According to DFT (r2SCAN), the Σ29 (520)[001] symmetric tilt grain boundary in diamond-cubic C (remark: from thin grains and few k-points, so it can be tenths of an eV off) has an energy of the highest occupied state relative to the bulk valence-band top of -0.30 eV and a lowest unoccupied level relative to the bulk conduction band minimum of -0.64 eV.
According to DFT (r2SCAN), the diamond-cubic Si Σ17 (410)/[001] symmetric tilt GB (remark: from thin grains and few k-points, so it can be tenths of an eV off) has an energy of the highest occupied state relative to the bulk valence-band top of -0.19 eV and a lowest unoccupied level relative to the bulk conduction band minimum of 0.19 eV.
At the DFT (r2SCAN) level, the Σ17 (410)[001] symmetric tilt grain boundary in rock-salt MgO (remark: from thin grains and few k-points, so it can be tenths of an eV off) shows an energy of the highest occupied state relative to the bulk valence-band top of 0.01 eV and a lowest unoccupied level relative to the bulk conduction band minimum of -1.53 eV.
At the DFT (PBEsol) level, the Σ5 (310)[001] symmetric tilt grain boundary in rutile SnO2 (remark: from thin grains and few k-points, so it can be tenths of an eV off) shows an energy of the highest occupied state relative to the bulk valence-band top of -0.01 eV and a lowest unoccupied level relative to the bulk conduction band minimum of -0.04 eV.
According to DFT (r2SCAN), the (-201) twin boundary in monoclinic HfO2 (remark: from thin grains and few k-points, so it can be tenths of an eV off; the two grains' band edges are offset, which narrows the gap) has an energy of the highest occupied state relative to the bulk valence-band top of 0.02 eV and a lowest unoccupied level relative to the bulk conduction band minimum of 0.01 eV.
At the DFT (r2SCAN) level, the Σ5 (310)[001] symmetric tilt grain boundary in diamond-cubic Ge (remark: from thin grains and few k-points, so it can be tenths of an eV off) shows an energy of the highest occupied state relative to the bulk valence-band top of -0.34 eV and a lowest unoccupied level relative to the bulk conduction band minimum of 0.33 eV.
According to DFT (r2SCAN), the β-Ga2O3 (-101)-TB (remark: from thin grains and few k-points, so it can be tenths of an eV off; the two grains' band edges are offset, which narrows the gap) has an energy of the highest occupied state relative to the bulk valence-band top of 0.34 eV and a lowest unoccupied level relative to the bulk conduction band minimum of -0.17 eV.